Calculated properties

According to r²SCAN molecular dynamics, the recoil ejection of Si(NH2) from the surface of amorphous Si2N2O with 1.7 NH2, 3.4 OH and 3.4 NH per nm² (kick along the outward normal to the group Si(NH2) as a whole, which has 2 Si-O and 1 Si-N bonds to the surface and whose Si lies 2.33 Å below the highest atom, 1.18 nm² cell at 0 K) (remark: not checked against measurements; a learned potential made the glass) has an estimated outward translational kinetic energy of emitted Si(NH2) far from the surface, given a recoil of 21.56 eV of 1.30 eV, an estimated outward translational kinetic energy of emitted Si(NH2) far from the surface, given a recoil of 22.85 eV of 3.41 eV and an estimated outward translational kinetic energy of emitted Si(NH2) far from the surface, given a recoil of 25.55 eV of 7.19 eV.